## ThVB$_{4}$ [Cmmm]
DFT-PBEsol results
Debye temperature from elastic wave velocities: 711.5 K

## ordered Ge$_{0.5}$Si$_{0.5}$O$_{2}$ [Cmmm]
DFT-PBE results
Debye temperature from elastic wave velocities: 880.8 K

## HfSi$_{2}$GeO$_{8}$ [Pm]
r²SCAN+rVV10 results
Debye temperature from elastic wave velocities: 355.3 K

## ScAlB2N4 [P1], P1 order with 67% unlike pairs
MACE-MPA-0 (machine-learned potential) results
Debye temperature from elastic wave velocities: 628.4 K

## B1 TiC
DFT-r2SCAN results
Debye temperature from elastic wave velocities: 956.1 K
measured: Debye temperature 940 K (from elastic constants)

## lonsdaleite Si
DFT-PBEsol results
Debye temperature from elastic wave velocities: 620.3 K
measured: Si (Fd-3m): Debye temperature 640 K

## Ni [Fm$\bar{3}$m]
DFT (LDA) results
Debye temperature from elastic wave velocities: 541.9 K
measured: Debye temperature 456 K (calorimetric, low-temperature limit)

## GaAl$_{6}$PAs$_{6}$ [Cm]
PET-MAD-S 1.6 (machine-learned potential) results
Debye temperature from elastic wave velocities: 386.3 K

## ordered CdSe$_{0.25}$Te$_{0.75}$ [P$\bar{4}$m2]
DFT-r2SCAN results
Debye temperature from elastic wave velocities: 165.7 K

## In$_{8}$N$_{7}$As [Fmm2]
PET-OMat-S (machine-learned potential) results
Debye temperature from elastic wave velocities: 344.2 K

## NbP [P6$_{3}$/mmc], relaxed from the NiAs structure type
PET-OMat-S (machine-learned potential) results
Debye temperature from elastic wave velocities: 526.6 K

## Ga$_{5}$AlN$_{6}$ [Cm]
PET-OMAD-S+D3(BJ) (machine-learned potential) results
Debye temperature from elastic wave velocities: 629.7 K

## AgLiS [Pnma]
PET-OMAD-S (machine-learned potential) results
Debye temperature from elastic wave velocities: 204.9 K

## SnSi5C2Ge4 [Cm]
PET-MAD-S 1.6 (machine-learned potential) results
Debye temperature from elastic wave velocities: 475.1 K

## LiInO$_{2}$ [P4$_{1}$2$_{1}$2]
DFT-PBEsol results
Debye temperature from elastic wave velocities: 302.4 K

## ordered Sn$_{0.125}$Si$_{0.875}$ [I$\bar{4}$2m]
DFT (LDA) results
Debye temperature from elastic wave velocities: 503.4 K

## In5PAs4 [Cm]
MACE-MPA-0 (machine-learned potential) results
Debye temperature from elastic wave velocities: 225.1 K

## Ga$_{2}$AlP$_{3}$ [I$\bar{4}$m2]
DFT-PBE results
Debye temperature from elastic wave velocities: 455.8 K

## Ge3Si3N8 [Cc]
MACE-MPA-0 (machine-learned potential) results
Debye temperature from elastic wave velocities: 722.3 K

## Al$_{6}$PAs$_{5}$ [Cm]
PET-MAD-S 1.6 (machine-learned potential) results
Debye temperature from elastic wave velocities: 401.9 K

## Sc2InAlN4 [P4/mmm]
vdW-DF-cx results
Debye temperature from elastic wave velocities: 746.8 K

## w-BN [P6$_{3}$mc]
DFT-PBE results
Debye temperature from elastic wave velocities: 1890 K
measured: Debye temperature 1400 K (wurtzite, 300 K)

## Ni$_{2}$NCl [P$\bar{4}$m2]
DFT-PBEsol results
Debye temperature from elastic wave velocities: 319.1 K

## LuSH [P4/nmm]
r²SCAN+rVV10 results
Debye temperature from elastic wave velocities: 391.9 K